Simulation summary

Q: What does HSEsol give for Mg$_3$PAs (space group Pmm2, no. 25) (-3% equibiaxial strain in (010))?
A: The calculated smallest direct gap is 1.432 eV.

Task: estimate the HSE06@PBE result for cubic SrZrO$_3$.
Answer: calculated smallest direct gap 5.561 eV